DFT results

r2SCAN+rVV10 run on free-standing (111) slab of polar orthorhombic (Pca21) Hf0.5Zr0.5O2 with 5 cation layers, spontaneous polarization along c, Hf/Zr/Hf/Zr plane sequence, top and bottom surfaces each with 4 HF added per 45 Å² (remark: not checked against measurements; some molecules are loosely bound and turn easily; sensitive to the arrangement of H) finished: vacuum level difference between the polar faces (positive minus negative) = -2.48 eV, ionisation potential shift relative to the clean slab (measured from the bulk valence band maximum, averaged over the two faces) = 0.33 eV